First-principles data

Q: What does G0W0@ωB97X-D3(BJ)//ωB97X-D3(BJ) give for gaseous Ir(Me-amd) (name: (N,N'-dimethylacetamidinato)iridium) (remark: not checked against measurements)?
A: The binding energy of occupied level 7 (counted from the highest, with levels of like energy grouped) is 12.0 eV, the binding energy of occupied level 8 (counted from the highest, with levels of like energy grouped) is 12.0 eV, the binding energy of occupied level 9 (counted from the highest, with levels of like energy grouped) is 13.9 eV, the binding energy of occupied level 10 (counted from the highest, with levels of like energy grouped) is 14.2 eV, the binding energy of occupied level 11 (counted from the highest, with levels of like energy grouped) is 14.7 eV and the binding energy of occupied level 12 (counted from the highest, with levels of like energy grouped) is 15.6 eV.